First-principles data

At the r²SCAN+U level, Ca<sub>2</sub>VWO<sub>6</sub> [I4/m] shows a mean Bader atomic volume of calcium of 11.9 Å3, a mean Bader atomic volume of vanadium of 7.5 Å3, a mean Bader atomic volume of tungsten of 9.4 Å3 and a mean Bader atomic volume of oxygen of 12.6 Å3.
At the r2SCAN level, CrMnRhGa [F-43m] shows a mean Bader atomic volume of chromium of 11.8 Å3, a mean Bader atomic volume of manganese of 11.5 Å3, a mean Bader atomic volume of rhodium of 18.5 Å3 and a mean Bader atomic volume of gallium of 13.4 Å3.
According to r2SCAN, iron trialuminide [Cmcm] has a mean Bader atomic volume of iron of 26.4 Å3 and a mean Bader atomic volume of aluminum of 10.0 Å3.
At the r2SCAN level, Sc4Nb2Sn3N3 [C2/c] shows a mean Bader atomic volume of scandium of 10.3 Å3, a mean Bader atomic volume of niobium of 15.8 Å3, a mean Bader atomic volume of tin of 28.1 Å3 and a mean Bader atomic volume of nitrogen of 13.0 Å3.